| compound | case | method | minimum Si–Ru separation [Å] | minimum Si–Al separation [Å] | solute-induced expansion normal to the boundary (relative to the clean boundary) [Å] |
|---|---|---|---|---|---|
| Si substituting for Al at the Σ5 (210)[001] symmetric tilt grain boundary in CsCl-type RuAl | 2.51 solute atoms per nm² | r2SCAN | 2.33 | 2.65 | -0.04 |